Within PBE+D3(BJ), In2SeS [P-3m1, #164] is found to have a lattice constant a of 3.958 Å, a lattice constant c of 16.45 Å, a density of 5.071 g/cm³, a mean distance to the nearest neighbour of 2.597 Å and a mean spacing of the layers of 8.224 Å. Within DFT (PBE), Zr_Ti in titanium monosilicide (TiSi) [Cmmm, #65] (1 of 16 replaced) is found to have a lattice constant a of 3.664 Å, a lattice constant b of 4.249 Å, a lattice constant c of 3.814 Å, a mean distance from the doped site to its 12 nearest neighbours of 2.843 Å and a change in volume per atom of 1.567 %.